Calculated properties

Task: estimate the DFT (r2SCAN) result for hexagonal Sc2AgSe (P63/mmc).
Answer: bulk modulus 79 GPa

Task: estimate the DFT (r2SCAN) result for a (01-12)-oriented surface of trigonal Ba3SrNb2O9 (P-3m1) (remark: may be polar).
Answer: surface energy 1.1 J/m²

Task: estimate the r2SCAN+D4 result for monoclinic Bi2SbTe2 (C2/m).
Answer: energy of formation -0.1 eV per atom

Task: estimate the DFT (r2SCAN) result for W3Cr (Fm-3m).
Answer: volume 15 Å³ per atom